Simulation summary

intermetallic RhZn2Ga (space group P4/mmm, no. 123) / AM05 / DOS within ~0.2 eV of EF: 0.385 states/eV per atom / average vF: 7.799 10⁵ m/s
NbW2CN2 (space group Amm2, no. 38) / r²SCAN / DOS within ~0.2 eV of EF: 0.342 states/eV per atom / orientationally averaged unscreened plasma frequency: 4.382 eV / bulk resistivity × MFP, directional mean: 12.57 10⁻¹⁶ Ω m²
calcium niobium phosphide CaNbP2 (space group R-3m, no. 166) / HSE / DOS within ~0.2 eV of EF: 0.486 states/eV per atom / average vF: 4.581 10⁵ m/s
HfTiCSb (space group P6_3mc, no. 186) / r²SCAN / DOS within ~0.2 eV of EF: 0.555 states/eV per atom
zirconium titanium silicide ZrTiSi (space group I4/mmm, no. 139) / HSE / DOS within ~0.2 eV of EF: 0.736 states/eV per atom
CsCl-type RhIn (space group Pm-3m), -3% biaxial strain in the (001) plane, other dimensions held / WC / DOS within ~0.2 eV of EF: 0.445 states/eV per atom / average vF: 5.045 10⁵ m/s
intermetallic YAg2In4 (space group P4/mmm, no. 123) / r2SCAN+rVV10 / DOS within ~0.2 eV of EF: 0.388 states/eV per atom
hafnium lead carbide Hf3PbC (space group Cmcm, no. 63) / r2SCAN+rVV10 / DOS within ~0.2 eV of EF: 0.413 states/eV per atom
intermetallic PtHg5 (space group Cmmm, no. 65) / GGA-PBEsol / DOS within ~0.2 eV of EF: 0.427 states/eV per atom
AuPd2Sn (space group P4/mmm), on the lattice of AuAg2Sn / DFT-LDA / DOS within ~0.2 eV of EF: 0.486 states/eV per atom / average vF: 5.445 10⁵ m/s
intermetallic MgTiNi4 (space group F-43m, no. 216) / r²SCAN / DOS within ~0.2 eV of EF: 0.680 states/eV per atom / orientationally averaged unscreened plasma frequency: 2.661 eV / bulk resistivity × MFP, directional mean: 19.12 10⁻¹⁶ Ω m²
intermetallic MgPt2Zn2Ga2 (space group R-3m, no. 166) / HSE / DOS within ~0.2 eV of EF: 0.195 states/eV per atom